According to DFT-PBEsol, CsCdTlCl6 (P312) (+1.5% biaxial strain in the (0001) plane) (remark: without LO-TO splitting) has a maximum zone-center phonon frequency (no LO-TO splitting) of 240 cm^-1. According to DFT-r2SCAN, tetragonal CaRh₂GaSi (I4mm, tetragonal) (P = 10 GPa) has a mean atomic volume of 16.1 Å3/atom. At the GW (G₀W₀@r2SCAN) level, Ga2AlSb3 (I-4m2) shows a computed minimum direct band gap of 1.295 eV. At the DFT-r2SCAN level, tetragonal BeAg₂SiSe₄ (I4̄, tetragonal) shows an average ε_∞ of 6.875 and a mean long-wavelength refractive index of 2.622.